Computed values

Within r2SCAN, an O vacancy with added H near the interface of monoclinic HfO<sub>2</sub>(001) on amorphous SiO<sub>2</sub> (located in the monoclinic-phase HfO<sub>2</sub>, 0.8 Å off interface #2) (remark: one site in one model; includes a wider rearrangement of the stack; not checked against measurements) is found to have a binding energy (positive if bound) relative to interstitial H 4.7 Å into the monoclinic HfO2 (Fermi level at the CBM of monoclinic HfO2) of 1.17 eV.